Computed values

Formula	Theory	Remark	ΔE_seg (reference: same defect in bulk RuAl, negative = segregation favored) [eV]
diffusion of the interstitial N along the Σ3 (111)[1-10] symmetric tilt grain boundary in CsCl-type RuAl	r2SCAN	not checked against measurements	0.25